Computed values

crystal  space group  system  theory  remark  result  measured
Rh<sub>2</sub>In<sub>3</sub>  -  (0001) surface slab, thickness ≈ 11 Å, Cd substituted for the outermost In  DFT-HSE06  -  work function 3.67 eV  -
Ga<sub>7</sub>AlN<sub>5</sub>P<sub>3</sub>  P3m1, No. 156  nitrogen-site oxygen (site 5 of 5), 1 out of 15  DFT-HSE06  -  energy of substitution -1.15 eV  -
GaAl<sub>5</sub>As<sub>3</sub>Sb<sub>3</sub>  Pm, No. 6  -  DFT-HSE06  -  calculated widest band gap in the vicinity of the Fermi level 1.415 eV; calculated energy of the lowest unoccupied state relative to the highest occupied state 1.415 eV  -
FeVO4  Pnc2  Pb substituting for Fe, 1 in 4  DFT-HSE06  not the ground state; doubtful: the moment doesn't fit the electron count, so bands are partly filled on this k-mesh  calculated widest band gap in the vicinity of the Fermi level 1.828 eV; calculated energy of the lowest unoccupied state relative to the highest occupied state 0.000 eV; total magnetization of the cell 14.5 μB; largest single-site spin moment (m<sub>max</sub>) 4.217 μB  undoped FeVO4 (P-1): optical gap = 2.1 eV
HfZr<sub>4</sub>NbN<sub>6</sub>  P3m1, No. 156  nitrogen-site carbon (site 5 of 6), 1 out of 18  SevenNet-0 (machine-learned potential)  -  energy of substitution 0.88 eV  -
Ba<sub>3</sub>Mn<sub>2</sub>CoO<sub>9</sub>  R3m, No. 160  -  vdW-DF-C09  doubtful: the smearing may have much effect on the result  spin polarization ratio near the Fermi energy -28.46 %  -
MgB  R-3m, No. 166  (11-20) surface, 9.4-Å-thick slab  DFT (LDA)  doubtful  average DOS within approximately ±0.2 eV of the Fermi level 0.335 states/eV per atom  -
MgCd<sub>5</sub>S<sub>4</sub>Te<sub>2</sub>  P3m1, No. 156  tellurium-site antimony (next to 4 Cd), 1 out of 8  DFT-r2SCAN  -  energy of substitution 1.46 eV  -
SrZnSn  P63/mmc  Al substituting for Zn, 1 in 8  DFT-PBEsol  -  average DOS within approximately ±0.4 eV of the Fermi level 0.357 states/eV per atom  -
Co<sub>2</sub>PdNi<sub>5</sub>  R3m, No. 160  nickel-site platinum (site 2 of 5), dopant: Pt, 20%  DFT-r2SCAN  -  lattice constant a 2.597 Å; c 49.34 Å; mean distance between the dopant and its 12 nearest neighbours 2.626 Å; relative change in mean atomic volume 6.737 %  -
ordered In<sub>0.8</sub>Al<sub>0.2</sub>P  I-4m2, No. 119  (100) surface, 8.2-Å-thick slab  r2SCAN+D4  -  ionization potential 5.51 eV  -
ZrNiAuAl  P-3m1, No. 164  -  SevenNet-0 (machine-learned potential)  without LO-TO splitting  highest Γ-point phonon frequency 283 1/cm  -
Mg2Pd4In3  P-3m1  (11-20) surface, 4.5 Å film  DFT-r2SCAN  doubtful  average DOS within approximately ±0.2 eV of the Fermi level 0.451 states/eV per atom  -
LuHOSe  P2<sub>1</sub>/m, No. 11  -  MACE-MPA-0+D3(BJ) (machine-learned potential)  -  formation enthalpy -2.13 eV per atom  -
rutile-type iridium oxide  -  -  DFT-r2SCAN  -  average DOS within approximately ±0.2 eV of the Fermi level 0.478 states/eV per atom  -
NaLi<sub>2</sub>LaP<sub>2</sub>  P-3m1, No. 164  (11-20) surface, 8.6-Å-thick slab  optB88-vdW  -  ionization potential 3.66 eV  -